ZnO(101̄0) with an Au(111) overlayer
functional: r²SCAN+rVV10 with HSE06 band edges
Φ_Bn: 0.684 eV
experimental value: Au on ZnO: Schottky barrier for electrons 0.65 eV (298 K, vacuum-cleaved surface, photoresponse)

monoclinic Bi₂O₃(101̄) grown on tetragonal Si₃Ge(110) [diamond structure (100)]
functional: r²SCAN+rVV10
shortest nearest-neighbor distance across the interface: 1.58 angstrom
interface dipole potential step ΔV: -0.229 eV

Ni₂ZrGe (No. 14)
functional: r²SCAN
calculated E_g: 0.00 eV

monoclinic NbAs₂(001) grown on monoclinic Ta₂O₅(100)
functional: r²SCAN+rVV10
remark: this method failed a lab check: work of separation
W_sep: 1.58 J m⁻²

cubic Mg₂Sn(111)/cubic BaZrO₃(110) heterointerface
functional: r²SCAN+rVV10 with HSE06 band edges
valence band offset ΔE_v (positive if lower in the substrate): 4.34 eV
conduction band offset ΔE_c (positive if lower in the substrate): -0.298 eV

B2 PrCd(110) grown on α-Zn₂SiO₄(112̄0)
functional: r²SCAN+rVV10
remark: this method failed a lab check: work of separation
W_sep: 2.02 J m⁻²

α-Li₃N(101̄0)/cubic Li₂S(110) heterointerface, coincidence cell 2
functional: r²SCAN+rVV10 with HSE06 band edges
valence band offset ΔE_v (positive if lower in the substrate): 2.08 eV
conduction band offset ΔE_c (positive if lower in the substrate): -0.242 eV

TlIn₃Se₄ (No. 97)
functional: HSE06 with spin-orbit coupling where it matters, at 300 K
HSE06 density-of-states hole mass m_dh: 0.56 m_0

Th₃Ge₂ (No. 127)
functional: r²SCAN
density: 10.50 g/cm³
energy relative to competing phases: -4 meV per atom
E_coh per atom: 5.87 eV/atom
N(E_F): 0.83 per eV per atom
experimental value: density 10.48 g/cm³ (tetragonal)

P-3m1 CaO2H2(0001) on I-42d AgGaTe2(101)
functional: r²SCAN+rVV10 with HSE06 band edges
valence band offset ΔE_v (positive if lower in the substrate): -1.04 eV
conduction band offset ΔE_c (positive if lower in the substrate): 4.04 eV

Y₃Ta gate electrode on a-SiO₂
functional: r²SCAN
remark: a learned potential made the glass
effective work function: 3.25 eV
Φ_m of the separated electrode: 2.88 eV

Fm-3m TiC(100) on I41/a HfGeO4(001)
functional: r²SCAN+rVV10 with HSE06 band edges
remark: this method failed a lab check: a barrier's change between two metals on one substrate
Φ_Bn: 2.29 eV
Φ_Bp: 3.96 eV

In contact to GaAs(110)
functional: r²SCAN
interfacial energy γ: 0.250 J m⁻²

α-Al(100) grown on trigonal SrMg₂N₂(101̄1)
functional: r²SCAN+rVV10
shortest nearest-neighbor distance across the interface: 1.85 angstrom
interface dipole potential step ΔV: 1.87 eV

body-centered cubic Nb(110) grown on orthorhombic BaZnOS(010)
functional: r²SCAN+rVV10
remark: this method failed a lab check: work of separation
W_sep: 1.57 J m⁻²

tetragonal Ta₂Se(001) grown on wolframite-type NiWO₄(010)
functional: r²SCAN+rVV10
remark: this method failed a lab check: work of separation
W_sep: 0.606 J m⁻²